Computed values

1. CdBe3Te4 (space group Cm): PBEsol formation enthalpy -0.29 eV atom⁻¹
2. AlSc2InN4 (space group I4/mmm): PBE formation enthalpy -1.11 eV atom⁻¹
3. tetragonal Pb3Cd3S2Se4 (space group P4mm): PET-MAD-S 1.6 (machine-learned potential) formation enthalpy -0.65 eV atom⁻¹
4. hexagonal NbWSe4 (space group P-6m2): MACE-MPA-0 (machine-learned potential) (remark: doubtful: it includes the strain energy of another functional's geometry) formation enthalpy -0.69 eV atom⁻¹
5. tetragonal Fe6MnPt (space group P4/mmm): PBEsol formation enthalpy 0.03 eV atom⁻¹
6. hexagonal BP (space group P-6m2): LDA formation enthalpy 0.03 eV atom⁻¹; vs experiment: BP (phase not stated): formation enthalpy = -27.6 kcal/mol, or -0.598 eV/atom (298 K, crystalline, fluorine bomb calorimetry)
7. tetragonal ordered HgSe0.25Te0.75 (space group P-4m2): MACE-MPA-0 (machine-learned potential) formation enthalpy -0.19 eV atom⁻¹
8. tetragonal SrCaHf2O6 (space group P4/mmm): LDA formation enthalpy -3.71 eV atom⁻¹
9. Hg3Zn3S5Te (space group P3m1): PET-OMAD-S (machine-learned potential) formation enthalpy -0.41 eV atom⁻¹
10. rhombohedral GeTiCSn (space group R3m): r²SCAN (remark: doubtful: it includes the strain energy of another functional's geometry) formation enthalpy 0.30 eV atom⁻¹
11. cubic La3Pt3As4 (space group I-43d): r²SCAN formation enthalpy -1.17 eV atom⁻¹
12. monoclinic ordered Sc0.6In0.4N (space group C2/m): PBE formation enthalpy -0.99 eV atom⁻¹